First-principles data

## PtS2, sheet, two layers, parallel, S over S
rev-vdW-DF2 results
electron affinity (EA): 4.79 eV

## LuTlPI, freestanding sheet, parallel-stacked bilayer, Tl on top of Lu
rev-vdW-DF2 results
remark: doubtful
VBM depth below vacuum: 5.51 eV

## Bi2Se2Te, freestanding sheet, two monolayers stacked with a 180° twist, selenium above selenium
vdW-DF-cx results
VBM depth below vacuum: 5.79 eV

## Ti2AgCu (space group P4mm)
DFT-PBE results
lattice constant a: 3.195 Å
c-axis length: 6.202 Å
density: 7.005 g cm⁻³
mean NN distance: 2.703 Å
mean Cu–neighbor distance (14 nearest neighbors): 2.890 Å